At the r2SCAN+U level, the (100) surface of MnSb2O4 [P42/mbc] (ending in SbO2 over Sb) shows an occupied surface-state energy referenced to the valence band top of 0.61 eV and a mean in-plane tensile surface stress of 0.0 N/m.